DFT results

formula  symmetry  system  theory  remark  result
bare Cu(111)  -  reaction RuO4 → RuO3* + O* at a full inhibitor layer of 1,2,4-triazole (bound by triazole → C2H2N3* + ½ H2; 5.4 per nm²), 1.48 nm² cell  r²SCAN+rVV10  the inhibitors move aside, over an unknown barrier  Bader charge of the reacting Ru atom at the transition state 1.73 e; Bader charge of the reacting O atom at the transition state -1.08 e
gaseous Mn(CO)3  -  name: tricarbonylmanganese  r²SCAN-D4//ωB97X-D3(BJ)  -  adiabatic ionization energy 7.30 eV
rutile-type TiO₂ with 2 substitutional Gd on the Ti sublattice and 1 vacancy on the O sublattice per 16-formula-unit cell  -  most stable arrangement identified, P1 cell fully relaxed at 0 GPa  r²SCAN+rVV10  not checked against measurements; the rutile cell is partly reconstructed; the rutile cell can't hold a distortion that may lower it; 4f levels left out  share of O in the valence band edge 0.98; share of Ti in the conduction band edge 0.93; share of O in the conduction band edge 0.06
1.3×10²¹ cm⁻³ N-doped SiC (polytype 4H, P63mc, Si-site dopant fraction 2.78%)  -  ordered neutral k-site dopants, 4 C neighbors, undoped-host lattice (r2SCAN), site sym. m, w/o SOC  LAK on r²SCAN geometries  not checked against measurements; another form is close in energy, and other methods may prefer it; the valence band edge is ill-defined  shift on doping of the lowest level into which the valence band edge splits (minority spin) -0.330 eV; spectral weight of the lowest level into which the valence band edge splits (minority spin) 17 %; shift on doping of the second-lowest level into which the valence band edge splits (minority spin) 0.007 eV; spectral weight of the second-lowest level into which the valence band edge splits (minority spin) 48 %; shift on doping of the third-lowest level into which the valence band edge splits (minority spin) 0.640 eV; spectral weight of the third-lowest level into which the valence band edge splits (minority spin) 23 %
a-InGaZnO (In:Ga:Zn = 2:1:3)  -  O atom (bonded to 1 In, 1 Ga and 2 Zn at 1.89 to 2.20 Å), quenched structure 1, no defects  HSE06 on r²SCAN geometries  such values missed their lab check; a learned potential made the glass; the sign means little, as η is near 1  quadrupole coupling C_Q of ¹⁷O 1.30 MHz
amorphous Ga2O3  -  H atom (no metal; nearest O at 2.23 and 2.35 Å) with the most spin in its sphere at interstitial H (charge 0; as unbonded H; nearest metals Ga at 2.4 Å, Ga at 2.7 Å, Ga at 2.8 Å, Ga at 2.9 Å and Ga at 3.0 Å)  r²SCAN  a learned potential made the glass; this form is never the stable one in HSE06  net s spin on the atom (in its PAW sphere) 0.351 electrons
InGaZnO₄ (amorphous, quench rate = 270 K/ps)  -  Zn atom (neighbours O at 1.93, 1.96, 2.17 and 2.38 Å; H at 1.66 Å; nearest metal In at 2.65 Å; 1.66 Å from the defect) at an O vacancy holding one H (charge -1; as H on metal; the missing O was bonded to 1 In, 1 Ga and 1 Zn; nearest metals Zn at 1.6 Å, In at 2.0 Å, Ga at 2.5 Å, Zn at 3.1 Å and Zn at 3.5 Å)  LAK ΔSCF on r²SCAN geometries  not checked against measurements; a learned potential made the glass; it may ionize in a larger cell; metals trap two of the electrons, and in HSE06 such forms are almost never as stable as charge +1; includes a lasting rearrangement of the glass; without the cell's charged background, about 0.2 eV higher per unit of positive charge  core-level Zn 2p binding-energy shift (relative to its element's mean in the defect-free film) 0.25 eV
perovskite-phase BaTiO₃ with Ca occupying 2 of the Ba sites in 8 formula units  -  one quasi-random atomic arrangement, lattice vectors frozen at their stress-free values, symmetry P4mm, pseudo-cubic axes a, b, c from shortest to longest, one domain at 0 K  LDA  the same calculation in r2SCAN+rVV10 missed its lab check; the perovskite cell's tilts and polarity may come from its cation order; the cell is polar, so this may be a frozen ferroelectric's response  permittivity between fields of ±1 MV/cm (along b) 175; polarization induced by 1 MV/cm (along b) 15.43 μC/cm²; energy density stored at 1 MV/cm (along b) 5.93 J/cm³
an isolated pair of neutral He and I atoms  -  lowest electronic state found, relative to the separate atoms  scalar-relativistic PBE0  not checked against measurements  interaction energy (1.4 Å apart) 6.318 eV; interaction energy (1.5 Å apart) 4.549 eV; interaction energy (1.6 Å apart) 3.285 eV; interaction energy (1.8 Å apart) 1.713 eV; interaction energy (2 Å apart) 0.885 eV; interaction energy (2.2 Å apart) 0.450 eV
a-InGaZnO (In:Ga:Zn = 5:1:3)  -  In atom (bonded to 6 O at 2.18 to 2.31 Å), quenched structure 3, no defects  r²SCAN  such values missed their lab check, which had only other elements; a learned potential made the glass  quadrupole coupling C_Q of ¹¹⁵In -81 MHz; field-gradient asymmetry η 0.30
amorphous Al₂O₃ with 7.2 OH per 100 Å² of surface  -  reaction O-H* + MoO2Cl2 → O-MoO2Cl* + HCl at a full inhibitor layer of hexamethyldisilazane (bound by SiMe3(NHSiMe3) + H* → SiC3H9* + SiC3H11N; 2.7 per nm²), simulation cell cross-section 1.11 nm²  optB88-vdW//r²SCAN+rVV10  not checked against measurements; one patch of a glass that a learned potential made; the slab has a lower form  reaction energy (from the separated reactants to the separated products) 0.20 eV
alpha-quartz silica  -  substitutional Bi impurity at the Si site, lowest-energy configuration for each charge state  HSE06  a doubtful state; not checked against measurements  relaxation volume (charge -1, Fermi level at the valence band top) 33.7 Å³; relaxation volume (charge -1, Fermi level at the conduction band bottom) 16.9 Å³; slope of the formation energy with tensile biaxial strain in the (001) plane (charge -1, Fermi level at the valence band top) -145 meV/%; slope of the formation energy with tensile strain under uniaxial stress along [100] (charge -1, Fermi level at the valence band top, minimum over orientations) -97 meV/%; slope of the formation energy with tensile strain under uniaxial stress along [100] (charge -1, Fermi level at the valence band top, maximum over orientations) -16 meV/%
clean Mo(110)  -  reaction Mo(PhEt)2 → C16H19Mo* + H* (by C-H scission; Mo(PhEt)2 = bis(ethylbenzene)molybdenum) at a full inhibitor layer of ethanol (bound by EtOH → C2H5O* + ½ H2; 5.9 per nm²), simulation cell cross-section 1.54 nm²  r²SCAN+rVV10  not checked against measurements  reaction energy (from the separated reactants to the adsorbed products) -0.46 eV
β-Si₃N₄(0001) with 6.0 NH₂/nm² and 6.0 NH/nm²  -  band of the symmetric N-H stretch of hydrogen-bonded NH2 bonded to Hf and Si (one mode per cell) at the reacting site after the step N-H* + Hf(OMe)4 → N-Hf(OMe)3* + MeOH, supercell cross-section 1.5 nm²  PBEsol  the product may have lower forms  mean length of the stretching bonds 1.031 Å
clean W(110)  -  reaction Hf(MeCp)2Me(OMe) → Hf(MeCp)2(OMe)* + Me* (Hf(MeCp)2Me(OMe) = methoxo(methyl)bis(methylcyclopentadienyl)hafnium) at a full inhibitor layer of butanal (bound by butanal → C4H7O* + ½ H2; 4.0 per nm²), less one molecule per cell,, simulation cell cross-section 1.48 nm²  r²SCAN+rVV10  not checked against measurements; from a constrained structure, not a true saddle; the inhibitors move aside, over an unknown barrier  transition-state energy (relative to the separated reactants) 1.84 eV; activation barrier (from the adsorbed state) 2.97 eV; shift of the transition-state energy by the inhibitor (inhibited less uninhibited surface, each at its best site) 4.93 eV
the reaction N2H4* → NH2NH* + H* on Ru(0001) precovered with 1.3 (EtCp) per nm²  -  1.59 nm² cell  r²SCAN+rVV10//rev-vdW-DF2  the same calculation in rev-vdW-DF2 missed its lab check on clean surfaces' barriers; the clean surface's cell may differ in width  energy of the transition state less that on the clean surface, both relative to the gas 0.31 eV
free-standing (001) slab of polar orthorhombic (Pca21) Hf₀.₅Zr₀.₅O₂ with 2 cation layers  -  polar axis along c, alternating Hf/Zr layers, substitution of 2 F for one O, 2 per face per 26 Å² cell, face polarity labels taken from the as-cut slab  r²SCAN+rVV10  not checked against measurements; the film left that phase as it relaxed, and what it became depends on the search  change from the bulk in the spacing between cation layers 1 and 2 (counted from the polarization's positive face) 11.2 %
organosilicate glass (SiCOH) with two methyl groups to three Si (modelled as Si27C18O45H54)  -  reaction Si-O + H2S → Si-SH + H-O of one molecule with one Si-O bond, at one 1.63 Å bond picked for a low transition state, with the attacked Si bonded to 4 O, and the leaving O to 2 Si at an angle of 126° to the bond  r²SCAN+rVV10  not checked against measurements; the glass is a bond-switching model  energy of the molecule beside the bond before it reacts (relative to the free gas and the empty glass) -0.38 eV
Pt(CH₃)₂ adsorbed on the Pt(111) surface  -  -  r²SCAN+rVV10//rev-vdW-DF2  the same calculation in rev-vdW-DF2 missed its lab check  formation energy (against Pt(s), CH4(g) and H2(g)) 1.28 eV
Si  Fd-3m  ordered alloy with Mg on 1 of 16 Si sites, neutral Si15Mg cell of symmetry F-43m, in tension along [111], other stresses relaxed  PBEsol  -  true tensile stress (at 1% tensile strain) 0.94 GPa; true tensile stress (at 1.75% tensile strain) 1.56 GPa; true tensile stress (at 2.1% tensile strain) 1.80 GPa
antipolar o-HfO₂ (100) film (Pbca, freestanding, 6 cation layers thick)  -  10.0 × 5.2 × 5.0 Å cell setting, surface peroxide formed by adding 2 O per face per 26 Å² cell  HSE06 on r²SCAN+rVV10 geometries  not checked against measurements  surface energy (mean of both faces, relative to the crystal and free O2 at 0 K) 2.3 J/m2; energy relative to the bulk monoclinic (P21/c) phase and free O2 at 0 K 692.0 meV per cation; energy of the crystal that it was cut from relative to the bulk monoclinic (P21/c) phase 57.8 meV per cation; energy change from the bare film (per O added as a peroxide, taking up O2, negative if favorable) 0.302 eV; magnitude of the difference between its faces' vacuum levels 1.47 eV; change in ionisation energy from the bare film (from the bulk band edge, mean of both faces) 1.17 eV
surface reaction Al(N(CH₃)₂)_ads → Al_ads + N(CH₃)₂_ads on Al/Rh-terminated RhAl(110)  -  -  RPBE//rev-vdW-DF2  -  activation barrier from the adsorbed reactant 1.75 eV
holmium-doped Hf₀.₅Zr₀.₅O₂ in the polar Pca2_1 phase, Ho on 6.25% of cation sites with compensating V_O on 1.56% of O sites  -  fully relaxed Hf₁₅Zr₁₅Ho₂O₆₃ supercell, one special quasi-random structure  LDA  -  mean static permittivity (at fixed strain) 22.8; static permittivity along the long axis a (at fixed strain) 19.9; static permittivity along b (at fixed strain) 24.4; static permittivity along the polar axis c (at fixed strain) 24.1
cyclo[CCHCHCHCH] adsorbed on Rh(111) precovered with 3.0 I per nm²  -  cell cross-section 1.01 nm^2  rev-vdW-DF2  this method missed its lab check on clean surfaces  formation energy (against CH4(g) and H2(g)) 4.94 eV; change in adsorption energy from the clean surface (positive if weaker) 0.14 eV
TiN (100), bare  -  RuO4 adsorbed on a full inhibitor layer of isopropanol (bound by iPrOH → C3H7O* + ½ H2; 5.0 per nm²), 1.78 nm² supercell, gas pressure 10 Pa  transition-state theory on r²SCAN+rVV10  not checked against measurements; with estimated vibrations  log10 of the equilibrium fractional coverage by the intact molecule, ignoring reactions (250 °C) 0.0
gaseous TaCl4(NEt2)  -  name: tetrachloro(diethylamido)tantalum  ωB97M-V//ωB97X-D3(BJ)  the ion is at best metastable  change in the cation's energy on relaxing from the neutral's geometry -1.21 eV
wurtzite GaN  P63mc  interstitial W, net spin 1 μB at charge +3 and 2 μB at charge +2, in a metastable form at charge +3  r²SCAN + one-dimensional multiphonon theory with HSE06 coupling  the carrier changes its orbital on the way; from an extrapolated curve; the repulsion is overstated; depends on where the coupling is taken; such values missed their lab check badly, and real capture can be far faster  direct multiphonon capture cross-section at 300 K (hole capture at charge +2) 2.6e-20 cm²
m-HfO₂(001) between two TaC(001) contacts  -  O atom (bonded to 2 Hf at 1.92 to 1.96 Å with an angle of 110°; 2.4 Å into the monoclinic HfO2(001) from the electrode's outer plane) in a stack  LAK ΔSCF on r²SCAN geometries  atoms' shifts narrowly missed their lab check; one small model of the interface; the oxide's binding energies are probably too high  core-level O 1s binding energy (from the Fermi level, calibrated to one measured line) 530.69 eV
the gas-phase dissociative electron attachment e⁻ + SiF2(NHMe) → SiF2 + NHMe⁻  -  -  r²SCAN-D4//ωB97X-D3(BJ)  not checked against measurements  thermochemical threshold energy at 0 K 2.17 eV
TiN(100) (bare) versus OH-terminated a-SiO₂ at 4.1 per nm²  -  initial uptake of MoCl5 after the inhibitor CF3COOH (100 Pa; a full layer wherever it stays), p_precursor = 10 Pa  transition-state theory on r²SCAN+rVV10 (no better than guessing on published processes)  this method missed its lab check on sticking probabilities; first steps on ideal surfaces, not a film's selectivity; one patch of a glass that a learned potential made; the slab has a lower form; this approach missed its lab check on selectivity; uptake on TiN(100) may be too low  log10 of the uptake rate on TiN(100) over that on SiO2 (250 °C) -25.1
gaseous VBr3  -  name: vanadium tribromide  PBE0-D3(BJ)//ωB97X-D3(BJ)  the singlet is spin-contaminated, so the true gap is probably about twice this  electronic energy of the singlet relative to the triplet 0.41 eV
m-zirconia  -  interstitial C atom, charge +1, spin 1/2, about C1 symmetry, nucleus: O with 1 C at 1.40 Å and 3 Zr at 2.18 to 2.35 Å, 1.4 Å from the atom with the most spin  DD-PBE0 on HSE06 geometries  this charge is never the stable one  isotropic ¹⁷O hyperfine coupling a -10.9 MHz; axial ¹⁷O hyperfine coupling b (A∥ = a + 2b) -14.6 MHz; quadrupole coupling eQVzz/h of ¹⁷O -6.62 MHz; net spin on the atom (in its Voronoi cell) 0.088 electrons